Simulation summary

PET-MAD-S 1.6 (machine-learned potential) predicts that a Sb_Ge center (site 3 of 3) in Ge3Si3N8 (Pm) (sublattice concentration 1/6) has a substitution energy of 3.28 eV.
optB86b-vdW predicts that a Mo_Ta center in TaVC2 (R-3m) (sublattice concentration 1/7) (remark: doubtful: it includes the strain energy of another functional's geometry) has a substitution energy of 1.30 eV.
r2SCAN meta-GGA predicts that a Ga_Al center (site 2 of 2) in NbNiAl2 (I-4m2) (sublattice concentration 1/18) has a substitution energy of 0.10 eV.
GGA-PBE predicts that a Cu_Ag center in chalcopyrite AgAlS2 (I-42d) (sublattice concentration 1/8) (remark: doubtful: it includes the strain energy of another functional's geometry) has a substitution energy of 0.03 eV.
PET-OMat-S (machine-learned potential) gives a Bi_Si center (site 4 of 5) in Ge7Si5 (P3m1) (sublattice concentration 1/15) a substitution energy of 1.16 eV.
r2SCAN meta-GGA gives an Al_Pb center (site 1 of 5) in Pb5S3SeTe (R3m) (sublattice concentration 1/20) (remark: doubtful: it includes the strain energy of another functional's geometry) a substitution energy of 0.25 eV.
PBE+D3 gives a Ge_Al center (site 1 of 2) in Al4C3 (C2/m) (+1.2% (11-20) epitaxial strain, dopant fraction 1/16) (remark: doubtful: it includes the strain energy of another functional's geometry) a substitution energy of 2.33 eV.
AM05 predicts that La substituting for Ca (next to 1 Ge and 3 Si) in Sr2Ca2SiGe (Pmn21) (1 in 8) (remark: doubtful: it includes the strain energy of another functional's geometry) has a substitution energy of 0.44 eV.